| Crystal | Symmetry | System | Functional | Result |
|---|---|---|---|---|
| CdAlSbTe | No. 25 | - | HSE06+D3 | net magnetic moment 0.00 μB/atom |
| Al31BiBa16O64 | P1 | - | r2SCAN | net magnetic moment 0.00 μB/atom |
| Sr<sub>2</sub>Rh<sub>2</sub>Zn(121) surface | No. 71 | - | r2SCAN | work function 2.90 eV |
| TiPtZn<sub>2</sub> | No. 225 | - | LDA | bulk modulus 185 GPa |
| ordered Hf<sub>0.2</sub>Ti<sub>0.8</sub>Te<sub>2</sub> | No. 12 | - | r²SCAN+rVV10 | formation energy -0.85 eV/atom |
| Ra4ZrRu3O12 | R-3m | - | r2SCAN | density 8.45 g/cm³; energy above competing phases -10 meV/atom; cohesive energy 5.61 eV/atom |
| Sr<sub>2</sub>Zn<sub>5</sub>Ga<sub>3</sub> | No. 99 | - | r2SCAN | net magnetic moment 0.00 μB/atom |
| GaNaTe2 | I-42d | - | HSE06 | theoretical band gap 2.29 eV |
| Ta2Ru | I4/mmm | (103) surface, slab: large | r2SCAN | adsorption energy of H by r2SCAN -0.995 eV |
| MnZnSb | No. 11 | - | r2SCAN | shear modulus 37 GPa; Young's modulus 92 GPa |
| Ba<sub>3</sub>Zn<sub>2</sub>Al(130) surface | No. 15 | - | r2SCAN | surface energy 0.49 J/m2 |
| DyCuBi<sub>2</sub> | No. 129 | - | r2SCAN | volume 24.4 Å³/atom |